DFT results

HCl_ad → Cl_ad + H_ad on MoSi2(10-11) (hexagonal, Si termination) by rev-vdW-DF2 -> breaking Cl-H bond distance at the TS 1.50 Å, modulus of the imaginary harmonic frequency of the transition structure on a rigid slab 391 cm-1, Q_ads^TS (Bader, net) -0.24 e, zero-point energy correction to the forward activation energy -0.08 eV